Simulation summary

Compound; Space group; Method; Density of states within about 0.2 eV of the Fermi energy [states/eV per atom]
ordered Ta0.5Nb0.5STe; P3m1; optB88-vdW; 1.102